Computed values

When a (010) film of CdHgZnTe3 (about 9 Å thick ({100} on the underlying tetragonal axes), with Se for the outermost Te) is calculated with HSE06@PBE, the calculated minimum direct band gap is 1.420 eV.

When MoGeSi in I4mm is calculated with DFT (PBEsol), the volume is 14.0 A^3/atom.